DFT results

According to DFT-HSE06, trigonal TiPt2SSe5 [P3m1] (remark: doubtful) has a calculated minimum direct energy gap of 0.629 eV. According to GFN1-xTB (tight binding), orthorhombic GeSi4C [Imm2] (+2.4% strain along [010], no Poisson relaxation) (remark: doubtful: the gap is so narrow that the bands may be crossed or inverted) has a calculated minimum direct energy gap of 0.273 eV. According to GW (G0W0 from PBE), C14H8Se2 [P21/c] (at 6 GPa) has a calculated minimum direct energy gap of 3.492 eV. At the DFT-HSE06 level, CoI3 [C2/m] (-0.8% uniaxial strain along [010]) shows a calculated minimum direct energy gap of 1.653 eV. According to r2SCAN+rVV10, InSbS2 [R3m] has a calculated minimum direct energy gap of 0.746 eV. According to PBEsol+D3(BJ), triclinic C7H7ClO4 [P-1] has a calculated minimum direct energy gap of 2.748 eV. At the HSE06@PBE level, cubic Pb2ZnWO6 [Fm-3m] shows a calculated minimum direct energy gap of 3.850 eV. At the DFT-PBEsol level, tetragonal CaInAlSe4 [I-4] ((100) biaxial strain, ε = +1%) shows a calculated minimum direct energy gap of 2.325 eV. According to HSE06+D3(BJ), monoclinic C12H6Se6 [C2/c] has a calculated minimum direct energy gap of 1.676 eV. According to GW (G0W0 from HSE06), C2H2N2O [Pnma] (at 1 GPa) has a calculated minimum direct energy gap of 7.765 eV. At the HSE06@PBE level, trigonal PbZn5Te6 [P3m1] shows a calculated minimum direct energy gap of 1.755 eV. At the HISS level, tetragonal K5AgO2Se [P4/mmm] (using the K5AgO2Po cell parameters) shows a calculated minimum direct energy gap of 3.278 eV, a reciprocal of the direction-averaged inverse hole effective mass of 1.715 m_e, a Hill shear modulus of 10.69 GPa, a VRH Young's modulus of 26.91 GPa, a stiffness matrix element C11 of 34.52 GPa and a stiffness matrix element C12 of 5.63 GPa. At the optB88-vdW level, BaCu2SiTe4 [I222] shows a calculated minimum direct energy gap of 0.218 eV. According to DFT-HSE06, cubic Be4FeSi [F-43m] has a calculated minimum direct energy gap of 1.433 eV. According to GW (G0W0 from r2SCAN), monoclinic CdIn4Se7 [C2/c] (using the CdGa4Se7 cell parameters) has a calculated minimum direct energy gap of 1.368 eV. According to r2SCAN+D3(BJ), triclinic C4H8N10O8 [P-1] (at p = 6 GPa) has a calculated minimum direct energy gap of 2.808 eV.